DFT results

[r²SCAN on HSE06 geometries] cubic yttrium oxide (Ia3̄), Sn-on-Y substitution, charge 0, spin 1/2, on the Y site with 6 O at a mean 2.28 Å, about S6 symmetry, nucleus: Y with 6 O at 2.25 to 2.33 Å, 3.51 Å from the atom with the most spin, mean of 6 alike (remark: this charge is never the stable one; the isotropic part lacks core polarization): A_iso(⁸⁹Y) = -2.73 MHz, anisotropic ⁸⁹Y hyperfine parameter b (A∥ = a + 2b) = -0.11 MHz